According to HSE06-D3(BJ)//r2SCAN+rVV10, the etch step (*Si)3SiH + NF2(g) → (*Si)3Si• + NHF2(g) (NF2• taking H) on slab of Si(111) whose top-layer atoms are each capped with one H (A_cell = 1.15 nm²) (remark: this method missed its lab check on barriers; semilocal DFT tends to lower or remove radicals' barriers) has a barrier height ΔE‡ above the adsorbed pre-reaction complex of 0.51 eV, a transition-state energy relative to the separated reactants of 0.42 eV, a ΔE‡_rev (adsorbed products → TS) of 0.49 eV and an overall barrier height (greatest energy of any state above any preceding one, desorption steps included) of 0.51 eV.

At the ωB97X-D3(BJ) level, the protolytic elimination of CH4 from B(CH3)3 + CH3OH to form B(CH3)2(OCH3) in the gas phase shows a ΔrS(298 K, 1 bar) of -26.2 J/(mol K) and a ΔZPE of reaction of 2.3 kJ mol⁻¹.

At the PBE0-D3(BJ)/SMD//B3LYP-D4 with 12 explicit outer waters level, the reaction [B(H3SiO4)(OH)2] + H2O ⇌ [B(H3SiO4)(OH)3]⁻ + H⁺ in aqueous solution (ligand, in any protonation state: silicate) (remark: the same calculation in ωB97M-V/SMD missed its lab check; the method's mean absolute error on like measurements is 2.2 log units) shows a pKa (25 °C) of 6.7.

At the ωB97M-V//ωB97X-D3(BJ) level, the oxidative addition Ir(CH2CHCH2)(CO)2(g) + CH3OH(g) → IrH(CH2CHCH2)(CH3O)(CO)2(g) shows an Eckart tunneling correction factor for the highest transition state at 100 °C of 3.7, an Eckart tunneling correction factor for the highest transition state at 200 °C of 2.1, an Eckart tunneling correction factor for the highest transition state at 300 °C of 1.6 and an Eckart tunneling correction factor for the highest transition state at 400 °C of 1.4.

According to one-shot HSE06 on r2SCAN+rVV10 orbitals and geometries, a free-standing Hf0.5Zr0.5O2 slab (parent phase: monoclinic P21/c, orientation: (001), cation layers: 6) (layer-ordered Hf/Zr, (2×1) surface cell, no adsorbates, 2 Dy on Hf sites with 1 O vacancy per 53 Å² cell, dopants one cation layer below the surface on the face with the lower pre-doping vacuum level) (remark: the same calculation in r2SCAN+rVV10 missed its lab check) has a Dy segregation energy relative to the film center, negative when favorable of -0.149 eV per Dy.

At the HSE06 ΔSCF on r2SCAN+rVV10 geometries level, a surface Ga atom (bonded to 3 As, and to S of the adsorbate; 0.4 Å below the adsorbate-free surface's top heavy atom) beside intact adsorbed H2S on bare GaAs(110) (coverage 0.74 per nm²) (remark: its lab check passed, but had no case like this; its calibration, in a metal, may not carry over) shows a Ga 2p3/2 BE (vs. E_vac of the adsorbate-free surface, one-point calibration to experiment) of 1121.97 eV.

According to LAK on r2SCAN geometries, a Ga atom (bonded to 5 O at 1.89 to 1.99 Å) in Ga2O3 in the amorphous state (defect-free, melt-quenched sample 7) (remark: such values missed their lab check; a learned potential made the glass) has a NQCC C_Q for Ga-71 of 20.0 MHz.

According to r2SCAN+rVV10, the band of the N-H stretch of weakly hydrogen-bonded NH2 bonded to Si (one mode per cell) at the reacting site before the step N-HfCl2(NH2)* + NH3 → N-HfCl(NH2)2* + HCl (earlier: HfCl4 binds at N-H and loses Cl as HCl, then NH3 replaces the grafted group's Cl with NH2, releasing HCl) on β-Si3N4(0001) with 6.0 NH2/nm² and 6.0 NH/nm² (1.5 nm² per periodic cell) has a mean internuclear distance r of the bonds taking part in the stretch of 1.021 Å, a longitudinal Cartesian force constant between the bonded atoms of 38.4 eV/Å² and a hydrogen-bonding distance r(H···N) of 2.25 Å.